Ru in P6_3/mmc, ordered alloy with Ca substituting for 1 of 16 Ru atoms, neutral Ru15Ca supercell, space group P-6m2, uniaxial tension along [0001], all other stress components relaxed
functional: DFT-r2SCAN
remark: run without spin, though a magnetic state lies lower at the highest stress
stored elastic energy at 1% elongation: 1.7 meV atom⁻¹
stored elastic energy at 2.5% elongation: 10.7 meV atom⁻¹
stored elastic energy at 5% elongation: 40.0 meV atom⁻¹
stored elastic energy at 7.5% elongation: 82.6 meV atom⁻¹
stored elastic energy at 10% elongation: 133.4 meV atom⁻¹
stored elastic energy at 12.5% elongation: 188.5 meV atom⁻¹

α-cristobalite SiO2(101) with a single-silanol density of 4.9 nm⁻², reaction Ga-O-H* + SiH3(NiPr2) → Ga-O-SiH3* + HNiPr2 (next cycle's ligand exchange; following O-H* + GaMe3 → O-GaMe2* + CH4 and then O-GaMe2* + H2O → O-GaMe(OH)* + CH4 and then O-GaMe(OH)* + H2O → O-Ga(OH)2* + CH4; the grafted Ga is bonded to one O and one OH of the surface), 1.63 nm² surface cell
functional: rev-vdW-DF2//r²SCAN+rVV10
remark: r2SCAN+rVV10 missed its lab check on barriers; a barrierless path may exist; the reference surface relaxed to a lower form; the starting fragment isn't quite the equation's
reaction barrier measured from an intermediate: 0.79 eV
ΔE‡ relative to separated reactants: -0.23 eV
activation barrier for the reverse reaction, starting from the adsorbed products: 0.66 eV
overall barrier height including desorption, max(Ej − Ei) over all states i and later states j: 0.79 eV

monoclinic HfO2, tungsten–strontium defect pair (W_Hf–Sr_Hf), charge -1, spin 1/2, about C1 symmetry, nucleus: O with 3 Hf at 2.08 to 2.37 Å, 1 W at 2.23 Å and 1 O at 2.33 Å, 2.23 Å from the atom with the most spin
functional: DFT-HSE06
smallest-magnitude principal value of the ¹⁷O hyperfine tensor: 0.56 MHz
¹⁷O principal hyperfine coupling constant (middle by magnitude): 2.88 MHz
largest-magnitude principal value of the ¹⁷O hyperfine tensor: -7.66 MHz
core-polarization contribution to the ¹⁷O isotropic hyperfine coupling constant: 0.85 MHz

otherwise Cl-covered Si(001)-2×1, reaction F* + H* → HF(g) (recombinative desorption) at the two atoms of one dimer (Si-F and Si-H), 2.36 nm² cell
functional: HSE06-D3(BJ)//r²SCAN+rVV10
remark: r2SCAN+rVV10 missed its lab check on barriers; the saddle may be that of another motion
energy barrier: 2.73 eV
activation barrier for the reverse reaction, starting from the adsorbed products: 0.12 eV
overall barrier height including desorption, max(Ej − Ei) over all states i and later states j: 3.03 eV

dissociation of adsorbed SiH4 into adsorbed SiH3 and H on the I-covered, Si-terminated NbSi2(10-12) surface (5.2 I nm⁻²), 1.53 nm² surface supercell
functional: r²SCAN+rVV10//rev-vdW-DF2
remark: the same calculation in rev-vdW-DF2 missed its lab check on clean surfaces' barriers; the layer rearranges into a higher form than its reference, and a lower one may exist; an adsorbed state may be short-lived; the surface itself rearranges
Ea,rev (from separately adsorbed products): 0.81 eV

ordered Hf0.5Zr0.5O2 in Pc, yttrium–nitrogen defect pair (Y_Zr–N_O), polar orthorhombic phase, Hf and Zr in alternate (001) planes, charge +3, spin 1/2, on the O site with 1 Hf and 2 Zr at a mean 2.11 Å, about C1 symmetry, nucleus: O with 2 Hf at 2.06 to 2.36 Å and 2 Zr at 2.16 to 2.22 Å, 3.5 Å from the atom with the most spin
functional: DFT-HSE06
smallest-magnitude principal value of the ¹⁷O hyperfine tensor: -1.41 MHz
¹⁷O principal hyperfine coupling constant (middle by magnitude): -1.45 MHz
largest-magnitude principal value of the ¹⁷O hyperfine tensor: -5.99 MHz
core-polarization contribution to the ¹⁷O isotropic hyperfine coupling constant: 1.05 MHz

an extra Co atom in amorphous silicon oxycarbide with 9% C and no H, charge 0, mean over cells' lowest sites
functional: DFT-r2SCAN
remark: the glass is a bond-switching model
Bader charge on the Co atom: 0.73 e
total spin magnetic moment: 2.3 μB

HfC in Fm-3m, carbon-site platinum (Pt_C), Δμi ≤ 0 and vacancy E_f ≥ 0 as the only bounds on the rich limits, no limits from other compounds
functional: RPBE on r²SCAN geometries
remark: not checked against measurements
dissolution energy of Pt from bulk Pt (Hf-rich): 2.64 eV
dissolution energy of Pt from bulk Pt (C-rich): 3.76 eV

(Al, P) co-doped monoclinic HfO2 (P21/c) with 9.38% Al and 9.38% P on the cation sites, fully relaxed Hf26Al3P3O64 supercell, one special quasi-random structure
functional: HSE06 on r²SCAN+rVV10 geometries
remark: not checked against measurements
calculated band gap (counting any defect levels): 5.60 eV

gas-phase ion-pair formation e⁻ + W(OMe)3 → W(OMe)2⁺ + OCH3⁻ + e⁻
functional: CCSD(T)//ωB97X-D3(BJ)
remark: not checked against measurements
thermodynamic threshold energy at 0 K: 8.62 eV

MgZn3Se4 in P-43m, C on Se's site, an ordered alloy
functional: DD-RSH-CAM
remark: a charge may not be stable
charge-state transition level (4+/3+) referenced to the VBM: 0.14 eV
charge-state transition level (4+/3+) under the CBM: 3.23 eV
charge-state transition level (3+/2+) referenced to the VBM: 0.58 eV
charge-state transition level (3+/2+) under the CBM: 2.79 eV
charge-state transition level (2+/+) referenced to the VBM: 0.62 eV
charge-state transition level (2+/+) under the CBM: 2.75 eV

the aqueous cleavage of the Sn-O bond of Sn(OH)3-OSn(OH)3 (a cluster model of SnO2) by HF2⁻, no further explicit waters, etchant at 1 mol/L, a path on which the metal first binds the new group
functional: LC-ωPBE-D3(BJ)/SMD//B3LYP-D4
remark: this method missed its lab check; includes the metal's uptake of water; the metal may hold too few waters; with so few waters the separated reactants lie too high, so the etchant seems too reactive; forms with a further bridge, which can be much lower, were left out
Gibbs free energy of the third intermediate (bond intact, new non-water ligand on the metal) relative to the separated reactants at 25 °C: -84.7 kJ mol⁻¹
ΔG(isolated reactants → Sn–O cleavage TS4) at 25 °C: -43.9 kJ mol⁻¹

AlIr in Pm-3m, vacancy-mediated migration of cobalt, occupying the Ir lattice site, associated with a missing Ir atom
functional: RPBE on r²SCAN geometries
remark: the same calculation in r2SCAN missed its lab check; may not be converged with the cell's size; an upper bound
Q at fixed vacancy concentration: 4.34 eV

gas-phase reaction HCl + Si(NH2)(OSiH3)3 → NH3 + SiCl(OSiH3)3, second reactant: a molecular model of an amino group on oxide; surface modeled: silicon oxynitride
functional: ωB97M-V//ωB97X-D3(BJ)
remark: not checked against measurements
reaction Gibbs free energy (T = 100 °C, p = 1 bar): -28.7 kJ mol⁻¹
reaction Gibbs free energy (T = 200 °C, p = 1 bar): -27.9 kJ mol⁻¹
reaction Gibbs free energy (T = 300 °C, p = 1 bar): -26.9 kJ mol⁻¹
reaction Gibbs free energy (T = 400 °C, p = 1 bar): -25.6 kJ mol⁻¹

elementary step CO* -> C* + O* on the Ir(100) surface
functional: harmonic transition-state theory on RPBE//rev-vdW-DF2
log10(kf/s⁻¹) at 200 °C: -14.2
log10(kf/s⁻¹) at 300 °C: -9.7
log10(kf/s⁻¹) at 400 °C: -6.5
base-10 logarithm of the per-site reverse rate constant in s⁻¹ at 300 °C and unit coverages: 0.1
log10 of the reactive sticking probability at 300 °C: -9.4

near-interface V_O–F complex for Hf0.5Zr0.5O2/SiO2 on Si(001), interface 2, first SiO2/Hf0.5Zr0.5O2 contact, 0.1 Å inside a-Hf0.5Zr0.5O2
functional: DFT-r2SCAN
remark: one site in one model; not checked against measurements
energy gained on binding a free fluorine atom when the Fermi level lies at the conduction band minimum of silicon: 5.61 eV

fluorine substituting for oxygen in amorphous indium gallium zinc oxide (In:Ga:Zn = 1:1:2), at an O site with original bond lengths of 1.80 and 1.88 Å (Ga–O) and 1.96 Å (Zn–O)
functional: DFT-r2SCAN
remark: a learned potential made the glass; not checked against measurements; one site in one model
Fermi level, counted upwards from the conduction band minimum, at which the ion takes two electrons and parts into a neutral O vacancy and a distant ion (charge +1): 0.46 eV

amorphous InGaZnO4 with a low mass density of 5.53 g cm⁻³, O atom (bonded to 2 In and 1 Zn; 3.62 Å from the defect) at an O vacancy (charge 0; the missing O was bonded to 2 In and 2 Ga; nearest metals Ga at 1.8 Å, In at 1.9 Å, Ga at 2.4 Å, In at 2.6 Å and Ga at 3.4 Å)
functional: HSE06 on r²SCAN geometries
remark: such values missed their lab check; a learned potential made the glass
oxygen-17 quadrupolar coupling C_Q: 5.67 MHz

NiSi in Pnma, vacancy-mediated migration of potassium, replacing silicon, paired with a silicon vacancy, b the shortest and c the longest axis
functional: RPBE on r²SCAN geometries
remark: not checked against measurements; an upper bound; activation energies built on it missed their lab check
Em along [010]: 1.07 eV
upper bound on the migration barrier for three-dimensional diffusion: 2.12 eV
E_saddle,max (solute hops) − E_min (solute–vacancy pair): 0.35 eV

orthorhombic (Pca2_1) Hf0.5Zr0.5O2(001) ferroelectric capacitor with Ta-terminated TaN(111) electrodes at zero bias, film of 8 cation layers, ordered alloy, rock-salt TaN strained to the film lattice, abrupt monodomain model, polarization zero in cubic fluorite, O deficit of 1/2 per outermost cation at the top interface, polarization pointing toward the top interface
functional: r²SCAN+rVV10
remark: not checked against measurements; an electrode reconstructed
Pz(film center)/Pz(bulk): 91 %

ZnTe in F-43m, pure shear stress on the (111) plane in the [11-2] direction
functional: DFT-r2SCAN
relative volume change at 1.4% shear strain: 0.0 %
relative volume change at 3.5% shear strain: -0.1 %
relative volume change at 7% shear strain: -0.1 %
relative volume change at 10.5% shear strain: -0.2 %
relative volume change at 14% shear strain: -0.5 %
relative volume change at 17.5% shear strain: -0.8 %

β-Si3N4 in P6_3/m, vacancy–oxygen defect pair (V_N–O_N), on N bonded to 3 Si at 1.73 Å on average and N bonded to 3 Si at 1.74 Å on average, magnetization 0 μB per cell at charge +2 and 1 μB per cell at charge +1, not the lowest-energy form at charge +2
functional: DD-r²SCAN + one-dimensional multiphonon theory with HSE06 coupling
remark: one charge is never the lowest (negative U); the pair isn't bound at some charges; other routes probably dominate; depends on where the coupling is taken; such values missed their lab check badly, and real capture can be far faster
direct multiphonon-emission cross section for valence-band hole capture at room temperature, q = +1: 3.1e-22 cm²

indium zinc oxide (amorphous, 1 In per 5 Zn), In atom (bonded to 5 O; 3.15 Å from the defect) at interstitial H (charge -1; as H on metal; nearest metals Zn at 1.6 Å, In at 1.9 Å, Zn at 2.2 Å, Zn at 3.1 Å and In at 3.2 Å)
functional: DFT-r2SCAN
remark: such values missed their lab check, which had only other elements; a learned potential made the glass; usually not the lowest form at this charge; includes a lasting rearrangement of the glass
quadrupole coupling constant C_Q of ¹¹⁵In: -170 MHz
asymmetry parameter of the nuclear quadrupole interaction: 0.34

gaseous GaC9H23N2O, the monomer of Ga2(C7H17N2O)2(Me)4 (C7H17N2O has SMILES CN(C)CC([O-])CN(C)C), from the crystal with space group P-1, 1 formula unit per primitive cell, hypothetical packing copied from the In analogue, an ordered model of a disordered crystal
functional: rev-vdW-DF2
harmonic wavenumber of the lowest-frequency vibrational mode: 19 1/cm

the aqueous cleavage of the Si-H bond of SiH(SiH3)(OH)-H (a cluster model of silicon) by F⁻, 3 further explicit waters, etchant at 1 mol/L, associative path
functional: PBE0-D3(BJ)/SMD//B3LYP-D4
remark: this method missed its lab check; no saddle was found, so a constrained structure stands in for it
relative Gibbs energy of TS1 (Si-F formation, 25 °C, separated reactants taken as zero): 49.2 kJ mol⁻¹

indium gallium oxide (amorphous, 2 In per 1 Ga), O atom (bonded to 3 In and 1 Ga; 3.72 Å from the defect) at an O vacancy (charge +2; the missing O was bonded to 3 In; nearest metals In at 2.3 Å, In at 2.6 Å, Ga at 2.9 Å, In at 3.3 Å and Ga at 3.4 Å)
functional: LAK on r²SCAN geometries
remark: such values missed their lab check; a learned potential made the glass; the sign means little, as η is near 1
oxygen-17 quadrupolar coupling C_Q: 2.94 MHz

monoclinic Ga2O3, gallium-site vanadium, charge +1, spin 1/2, on the Ga site with 6 O at a mean 2.00 Å, about Cs symmetry, nucleus: Ga with 4 O at 1.82 to 1.89 Å, 3.34 Å from the atom with the most spin, mean of 2 alike
functional: r²SCAN on HSE06 geometries
integrated spin magnetization in the atom's Voronoi volume: 0.000 electrons

hydroxylated (0001) surface of hexagonal La2O3 with 10.0 OH groups per nm², surface O atom (bonded to 4 La; 3.1 Å below the adsorbate-free surface's top heavy atom) beside intact adsorbed HCOOH, areal coverage of 0.83 per square nanometer
functional: HSE06 ΔSCF on r²SCAN+rVV10 geometries
remark: its lab check passed, but had no case like this; one of several forms of this termination; the surface is metastable, as it has a lower form; the substrate's O line converged slowly; at best metastable, as a reacted form is lower; a bond of the surface opens; a little less sure, as it converged slowly
XPS chemical shift of O 1s from the substrate component: -0.28 eV

InP, vacancy–tin defect pair (V_P–Sn_In), charge +1, spin 1/2, about Cs symmetry, nucleus: In with 4 P at 2.55 to 2.57 Å, 7.27 Å from the atom with the most spin, mean of 2 alike
functional: DFT-HSE06
remark: this charge is never the stable one; the isotropic part lacks core polarization
¹¹⁵In isotropic hyperfine constant: 83.6 MHz
axial component of the ¹¹⁵In hyperfine tensor, (A∥ − a_iso)/2: 4.64 MHz

W in Im-3m, randomly placed I atoms on W sites, 3.0 per 100 lattice sites
functional: DFT-PBEsol
typical spacing from one iodine atom to the closest other iodine atom: 5.36 Å
typical distance d(I–W) to the closest W atom: 2.75 Å
typical spacing from one tungsten atom to the closest other tungsten atom: 2.70 Å

reaction Mo(N(CH3)2)4(g) + 17/6 AlH3(N(CH3)3)(g) → Mo(s) + 17/6 AlH2(N(CH3)2)(g) + 17/6 N(CH3)3(g) + HN(CH3)2(g) + 3/4 H2(g) + 1/12 N2(g) + 1/3 CH4(g)
functional: RPBE//rev-vdW-DF2
remark: this method missed its lab check, putting depositions too far uphill
reaction energy without zero-point or thermal corrections: -1.35 eV
Gibbs free energy change at 200 °C for gaseous reactants and products each at 1 bar: -4.28 eV
Gibbs free energy change at 300 °C for gaseous reactants and products each at 1 bar: -4.85 eV
Gibbs free energy change at 400 °C for gaseous reactants and products each at 1 bar: -5.43 eV

C in Fd-3m, Pd on C's site, charge 0, spin 1, about C3v symmetry, nucleus: Pd with 7 C at 1.85 to 2.50 Å, part of the defect and with the most spin
functional: DFT-HSE06
integrated spin magnetization in the atom's Voronoi volume: 0.501 electrons
s-projected spin magnetization within the atom's PAW sphere: -0.003 electrons
spin-up minus spin-down p occupation in the atom's PAW sphere: 0.144 electrons
d-orbital spin population in the atom's PAW sphere: 0.303 electrons
f-projected spin magnetization within the atom's PAW sphere: 0.003 electrons